(Be, Sn)-codoped w-AlN with Be on 8.33% and Sn on 8.33% of cation sites, stress-free, one quasi-random Al40Be4Sn4N48 cell
functional: r2SCAN
remark: the same calculation in r2SCAN+rVV10 missed its lab check
kt2 (electromechanical coupling): 6.8 %